Calculated properties

In experiments on ZrSiO4 (phase not stated), the band gap is 6.5 eV. At the DFT (PBE) level, monoclinic ZrSiO4 (P2) shows a calculated band gap of 4.31 eV.

At the HSE06@PBE level, monoclinic SnBr4 (P21/c) (at 6 GPa) shows a calculated band gap of 3.15 eV.

At the DFT-LDA level, trigonal Y2InN3 (P-3m1) (on the lattice of Sc2InN3) shows a calculated band gap of 0.98 eV.

According to DFT (PBE), an isolated sheet of Bi3P4 (on the lattice of Bi3Se4) has a calculated band gap of 0.00 eV.

At the HSE06@PBE level, orthorhombic WO2F2 (Pmc21) (+1% biaxial strain in the (100) plane) shows a calculated band gap of 3.89 eV.

According to optB88-vdW, rhombohedral ordered AlSe0.5S0.5 (R3m) has a calculated band gap of 1.34 eV.

Measurements on unstrained PbS (Fm-3m) find a band gap of 0.42 eV (300 K). According to DFT (PBE), galena (PbS) (Fm-3m) (+3.6% uniaxial strain along [111], other dimensions held) has a calculated band gap of 0.41 eV.

At the HSE06@PBE level, monoclinic Cd2Zn8S8TeSe (Pm) (+1.5% uniaxial strain along [100], other dimensions held) shows a calculated band gap of 1.48 eV.